Mg2PdO4 (magnesium palladium oxide) (space group Cm) | the study of doping limits (r²SCAN, against HSE06's band edges) | Fermi-level limit for hole doping, measured upward from the top of the valence band: 0.75 eV | n-type doping limit below the conduction band minimum: 0.53 eV | lower of the n-type and p-type doping limits: 0.53 eV
PbO (lead oxide) (space group I4/mmm) | the study of doping limits (r²SCAN+rVV10, against HSE06's band edges) | Fermi-level limit for hole doping, measured upward from the top of the valence band: 0.14 eV | n-type doping limit below the conduction band minimum: -0.11 eV
ZnSn(BO3)2 (space group R-3) | the study of doping limits (r²SCAN, against HSE06's band edges) | Fermi-level limit for hole doping, measured upward from the top of the valence band: 1.93 eV | n-type doping limit below the conduction band minimum: 0.67 eV
Ga2SbP (space group Pna21) | the study of doping limits (r²SCAN+rVV10, against HSE06's band edges) | Fermi-level limit for hole doping, measured upward from the top of the valence band: -0.91 eV | n-type doping limit below the conduction band minimum: -0.06 eV
MgHg4TeSe4 (space group I-4) | the study of doping limits (r²SCAN+rVV10, against HSE06's band edges) | Fermi-level limit for hole doping, measured upward from the top of the valence band: 0.07 eV | n-type doping limit below the conduction band minimum: -0.56 eV
KCuHfSe3 (potassium copper hafnium selenide) (space group Cmcm) | the study of doping limits (r²SCAN, against HSE06's band edges) | Fermi-level limit for hole doping, measured upward from the top of the valence band: -0.72 eV | n-type doping limit below the conduction band minimum: 0.18 eV
NaLiMg2Zn2Al2Te8 (space group P-4) | the study of doping limits (r²SCAN, against HSE06's band edges) | Fermi-level limit for hole doping, measured upward from the top of the valence band: 1.10 eV | n-type doping limit below the conduction band minimum: 0.82 eV | lower of the n-type and p-type doping limits: 0.82 eV
In4TeSe3 (space group P3m1) | the study of doping limits (r²SCAN+rVV10, against HSE06's band edges) | Fermi-level limit for hole doping, measured upward from the top of the valence band: -0.56 eV
Sr4As2O (space group I4/mmm) | the study of doping limits (r²SCAN+rVV10, against HSE06's band edges) | Fermi-level limit for hole doping, measured upward from the top of the valence band: -0.22 eV | n-type doping limit below the conduction band minimum: -0.46 eV
B5C2N5 (space group Cm) | the study of doping limits (r²SCAN+rVV10, against HSE06's band edges) | Fermi-level limit for hole doping, measured upward from the top of the valence band: -1.09 eV | n-type doping limit below the conduction band minimum: -0.48 eV | larger of the n-type and p-type doping limits: -0.48 eV
Li3Ga2N3 (lithium gallium nitride) (space group P6_3mc) | the study of doping limits (r²SCAN, against HSE06's band edges) | Fermi-level limit for hole doping, measured upward from the top of the valence band: 0.97 eV | n-type doping limit below the conduction band minimum: 0.56 eV | lower of the n-type and p-type doping limits: 0.56 eV
MgCd2O3 (magnesium cadmium oxide) (space group Immm) | the study of doping limits (r²SCAN, against HSE06's band edges) | Fermi-level limit for hole doping, measured upward from the top of the valence band: 0.56 eV | n-type doping limit below the conduction band minimum: -0.94 eV
KAlSe2 (space group I4/mcm) | the study of doping limits (r²SCAN, against HSE06's band edges) | Fermi-level limit for hole doping, measured upward from the top of the valence band: -0.31 eV | n-type doping limit below the conduction band minimum: 1.49 eV
Sr6Mg2As2Te5 (space group R-3m) | the study of doping limits (r²SCAN+rVV10, against HSE06's band edges) | Fermi-level limit for hole doping, measured upward from the top of the valence band: 0.03 eV | n-type doping limit below the conduction band minimum: -0.34 eV
CdZnS2 (space group I-42d) | the study of doping limits (r²SCAN+rVV10, against HSE06's band edges) | Fermi-level limit for hole doping, measured upward from the top of the valence band: -0.17 eV | n-type doping limit below the conduction band minimum: -0.35 eV
KAc2SbTe2 (space group P-3m1) | the study of doping limits (r²SCAN+rVV10, against HSE06's band edges) | Fermi-level limit for hole doping, measured upward from the top of the valence band: 0.59 eV | n-type doping limit below the conduction band minimum: -0.59 eV
K3NaSn2S6 (space group C2/m) | the study of doping limits (r²SCAN+rVV10, against HSE06's band edges) | Fermi-level limit for hole doping, measured upward from the top of the valence band: 0.91 eV | n-type doping limit below the conduction band minimum: 0.36 eV | larger of the n-type and p-type doping limits: 0.91 eV
Rb2PdS (rubidium palladium sulfide) (space group Cmcm) | the study of doping limits (r²SCAN, against HSE06's band edges) | Fermi-level limit for hole doping, measured upward from the top of the valence band: -2.22 eV | n-type doping limit below the conduction band minimum: 0.66 eV
ZrW3O8 (zirconium tungsten oxide) (space group P6_3mc) | the study of doping limits (r²SCAN, against HSE06's band edges) | Fermi-level limit for hole doping, measured upward from the top of the valence band: 0.49 eV | n-type doping limit below the conduction band minimum: -0.32 eV
GeSi7 (space group P6_3mc) | the study of doping limits (r²SCAN, against HSE06's band edges) | Fermi-level limit for hole doping, measured upward from the top of the valence band: -1.54 eV | n-type doping limit below the conduction band minimum: -1.22 eV
CuMg2AlTe4 (space group I-4) | the study of doping limits (r²SCAN+rVV10, against HSE06's band edges) | Fermi-level limit for hole doping, measured upward from the top of the valence band: 0.49 eV | n-type doping limit below the conduction band minimum: 1.26 eV | lower of the n-type and p-type doping limits: 0.49 eV
LiSrCuGeSe4 (space group I-4) | the study of doping limits (r²SCAN, against HSE06's band edges) | Fermi-level limit for hole doping, measured upward from the top of the valence band: -0.21 eV | n-type doping limit below the conduction band minimum: 0.98 eV
MoTeSe (space group P-6m2) | the study of doping limits (r²SCAN+rVV10, against HSE06's band edges) | Fermi-level limit for hole doping, measured upward from the top of the valence band: -0.98 eV | n-type doping limit below the conduction band minimum: -1.21 eV
LaScSe3 (lanthanum scandium selenide) (space group Pnma) | the study of doping limits (r²SCAN+rVV10, against HSE06's band edges) | Fermi-level limit for hole doping, measured upward from the top of the valence band: -0.30 eV | n-type doping limit below the conduction band minimum: 0.01 eV
Cu15Sc7Ir8O30 (copper scandium iridium oxide) (space group C2/m) | the study of doping limits (r²SCAN, against HSE06's band edges) | Fermi-level limit for hole doping, measured upward from the top of the valence band: -0.87 eV | n-type doping limit below the conduction band minimum: 2.57 eV
NaLiIn2Te4 (sodium lithium indium telluride) (space group R-3m) | the study of doping limits (r²SCAN+rVV10, against HSE06's band edges) | Fermi-level limit for hole doping, measured upward from the top of the valence band: 0.35 eV | n-type doping limit below the conduction band minimum: -0.55 eV
BaSr3Ti4O12 (barium strontium titanium oxide) (space group Im-3m) | the study of doping limits (r²SCAN, against HSE06's band edges) | Fermi-level limit for hole doping, measured upward from the top of the valence band: 1.06 eV | n-type doping limit below the conduction band minimum: -1.20 eV
InAlO3 (indium aluminum oxide) (space group Pnma) | the study of doping limits (r²SCAN, against HSE06's band edges) | Fermi-level limit for hole doping, measured upward from the top of the valence band: 1.13 eV | n-type doping limit below the conduction band minimum: -0.28 eV
CuZn2ScO4 (space group P-3m1) | the study of doping limits (r²SCAN, against HSE06's band edges) | Fermi-level limit for hole doping, measured upward from the top of the valence band: -0.02 eV | n-type doping limit below the conduction band minimum: 1.17 eV
Mg3TeSe2 (space group Cmcm) | the study of doping limits (r²SCAN+rVV10, against HSE06's band edges) | Fermi-level limit for hole doping, measured upward from the top of the valence band: 0.01 eV | n-type doping limit below the conduction band minimum: 0.11 eV | larger of the n-type and p-type doping limits: 0.11 eV
Ga4SeS3 (space group P6_3/mmc) | the study of doping limits (r²SCAN+rVV10, against HSE06's band edges) | Fermi-level limit for hole doping, measured upward from the top of the valence band: -0.30 eV | n-type doping limit below the conduction band minimum: -0.22 eV | larger of the n-type and p-type doping limits: -0.22 eV
Cu2SiTe3 (space group Cc) | the study of doping limits (r²SCAN, against HSE06's band edges) | Fermi-level limit for hole doping, measured upward from the top of the valence band: -0.70 eV | n-type doping limit below the conduction band minimum: 0.51 eV